Computed values

GaN (P42/mnm) / GGA-PBEsol / total energy per atom referenced to the wurtzite (B4) structure: 56.80 meV atom⁻¹
beryllium sulfide (BeS) (P4₂/mnm) / GGA-PBEsol / total energy per atom referenced to the wurtzite (B4) structure: 55.36 meV atom⁻¹
zinc-blende beryllium telluride / GGA-PBEsol / total energy per atom referenced to the wurtzite (B4) structure: -4.11 meV atom⁻¹